Within DFT-PBE, a neutral F vacancy in rhombohedral rubidium hexafluorobismuthate (RbBiF6) (R-3, No. 148) (under +2% of biaxial strain in the (0001) plane, 24-atom cell) is found to have a mean outward shift of the defect site's first shell of neighbours of 0.315 Å and a largest shift of a host atom of 0.629 Å.
Within DFT-r2SCAN, ZB gallium monoarsenide is found to have a longitudinal speed of sound in a polycrystal of 5.112 km/s, a transverse speed of sound in a polycrystal of 2.997 km/s and an elastic Debye temperature of 348.3 K. In experiments on it, the longitudinal speed of sound is 5.24 km/s, the transverse speed of sound is 3.35 km/s (single crystal, 300 K, piezoelectrically active shear mode) and the Debye temperature is 360 K (effective value at 300 K).